1. gas-phase dissociative ionization e⁻ + MgCp(NHMe) → Mg(NHMe) + Cp⁺ + 2 e⁻: PBE0-D3(BJ)//ωB97X-D3(BJ) (remark: not checked against measurements) thermochemical reaction threshold ΔE(0 K) 11.68 eV
2. gas-phase electron–PbO2 collision process yielding the PbO⁺ fragment ion, a neutral O atom and 2 free electrons: ωB97M-V//ωB97X-D3(BJ) (remark: not checked against measurements; unsure, as CCSD(T) disagrees) thermochemical reaction threshold ΔE(0 K) 10.55 eV
3. gas-phase ion-pair formation e⁻ + ZrCpH3 → ZrCpH2⁺ + H⁻ + e⁻: r²SCAN-D4//ωB97X-D3(BJ) (remark: not checked against measurements) thermochemical reaction threshold ΔE(0 K) 8.62 eV
4. the gas-phase dissociative ionization e⁻ + MoCpMe2 → MoCpMe + CH3⁺ + 2 e⁻: ωB97M-V//ωB97X-D3(BJ) (remark: not checked against measurements; a ground state's spin is unsure) thermochemical reaction threshold ΔE(0 K) 12.10 eV
5. the gas-phase dissociative electron attachment e⁻ + SOCl → SCl + O⁻: PBE0-D3(BJ)//ωB97X-D3(BJ) (remark: not checked against measurements) thermochemical reaction threshold ΔE(0 K) 3.43 eV
6. the gas-phase dissociative ionization e⁻ + GeF4(OH2) → GeF4⁺ + H2O + 2 e⁻: r²SCAN-D4//ωB97X-D3(BJ) (remark: not checked against measurements) thermochemical reaction threshold ΔE(0 K) 14.65 eV
7. gas-phase dissociative electron attachment e⁻ + SnH3(OMe) → SnH3⁻ + OCH3: CCSD(T)//ωB97X-D3(BJ) (remark: not checked against measurements) thermochemical reaction threshold ΔE(0 K) 1.47 eV
8. gas-phase dissociative ionization e⁻ + FeCpMe(CO) → FeCp(CO)⁺ + CH3 + 2 e⁻: PBE0-D3(BJ)//ωB97X-D3(BJ) (remark: not checked against measurements; a ground state's spin is unsure) thermochemical reaction threshold ΔE(0 K) 8.79 eV